Simulation summary

MgZn2C3N6 in No. 12
functional: PBEsol
average electronic part of the relative permittivity: 4.439
polarization-averaged long-wavelength refractive index: 2.107

Rb2AgInCl6 in No. 225, in the unit cell of Rb2AgGaCl6
functional: LDA
remark: doubtful
average electronic part of the relative permittivity: 3.956
polarization-averaged long-wavelength refractive index: 1.989

BaCa8As6 in No. 148
functional: PBEsol
average electronic part of the relative permittivity: 7.894
polarization-averaged long-wavelength refractive index: 2.810

Cs2CaICl3 in No. 71
functional: LDA
average electronic part of the relative permittivity: 2.716
polarization-averaged long-wavelength refractive index: 1.648

hafnon (hafnium silicate)
functional: r²SCAN+D3(BJ)
average electronic part of the relative permittivity: 3.705
polarization-averaged long-wavelength refractive index: 1.925
optical anisotropy Δn (ne − no): 0.051
measured: HfSiO4 (phase not stated): electronic permittivity 3.8

Cs3GaF6 in No. 2
functional: PBEsol
average electronic part of the relative permittivity: 2.374
polarization-averaged long-wavelength refractive index: 1.541

KRb3I4Br2Cl2 in No. 1
functional: PBEsol
average electronic part of the relative permittivity: 3.458
polarization-averaged long-wavelength refractive index: 1.860

GeHf2C3 in No. 156
functional: r2SCAN
remark: doubtful
average electronic part of the relative permittivity: 11.42
polarization-averaged long-wavelength refractive index: 3.380

cubic double perovskite strontium aluminum tantalate
functional: SG4
average electronic part of the relative permittivity: 4.403
polarization-averaged long-wavelength refractive index: 2.098
optical anisotropy Δn (ne − no): 0.000

BaSr5Si2O10 in No. 42
functional: PBEsol
average electronic part of the relative permittivity: 3.604
polarization-averaged long-wavelength refractive index: 1.898

Mg3SeO2 in No. 36
functional: PBEsol
average electronic part of the relative permittivity: 4.259
mean phonon thermal conductivity κph at a temperature of 300 K: 7.177 W m⁻¹ K⁻¹
mean κ_lat of the monoisotopic crystal at T = 300 K: 7.358 W m⁻¹ K⁻¹
polarization-averaged long-wavelength refractive index: 2.064

magnesium indium selenide in No. 121
functional: PBEsol
remark: doubtful
average electronic part of the relative permittivity: 7.315
polarization-averaged long-wavelength refractive index: 2.705

Ba4P2O in No. 64, -1% isotropic strain within the (001) plane
functional: r2SCAN
average electronic part of the relative permittivity: 7.027
polarization-averaged long-wavelength refractive index: 2.651

FrRb2Ag3As2 in No. 166
functional: PBEsol
remark: doubtful
average electronic part of the relative permittivity: 8.052
polarization-averaged long-wavelength refractive index: 2.837

Cd2ScBiO6 in No. 146
functional: PBEsol
remark: doubtful
average electronic part of the relative permittivity: 5.830
polarization-averaged long-wavelength refractive index: 2.414

BGaAlP3 in No. 156
functional: PBEsol
remark: doubtful
average electronic part of the relative permittivity: 10.15
polarization-averaged long-wavelength refractive index: 3.186